formula, space group, system, functional, remark, formation energy E_f [eV]
Fe11Ge5, "Pm-3m, No. 221", "neutral iron-on-germanium antisite defect (site 2 of 3), 32-atom simulation cell, Ge-rich chemical potentials", r²SCAN-L, doubtful: it includes the strain energy of another functional's geometry, 0.17
Sc2GaAl3N6, P3m1, "neutral Sc vacancy (site 1 of 2), 48-atom cell, from the pure elements", r²SCAN+D3(BJ)-ATM, -, 9.49
PdBa4SeI2, "P2/m, No. 10", "neutral vacancy on the barium sublattice (next to 3 I, 1 Pd and 2 Se), 32-atom simulation cell, with respect to the elemental phases", PET-OMAD-S (machine-learned potential), -, 1.17
Al2CrZr3C2, "P3m1, No. 156", "neutral aluminum-on-zirconium antisite defect (site 1 of 3), 32-atom simulation cell, with respect to the elemental phases", PBEsol, -, 1.86
TaCs2OCl5, "I4mm, No. 107", "neutral interstitial cesium, 36-atom simulation cell, with respect to the elemental phases", r2SCAN, -, -0.98
ZnHg5S6, "P3m1, No. 156", "neutral interstitial mercury, 36-atom simulation cell, with respect to the elemental phases", PET-OMat-S (machine-learned potential), -, 1.30
IrFr3F6, "Fm-3m, No. 225", "neutral vacancy on the iridium sublattice, 40-atom simulation cell, with respect to the elemental phases", PBEsol, -, 2.07
Cu2Si, "P-62m, No. 189", "neutral vacancy on the silicon sublattice (site 2 of 2), 27-atom simulation cell, Si-rich chemical potentials", LDA, doubtful: it includes the strain energy of another functional's geometry, -0.01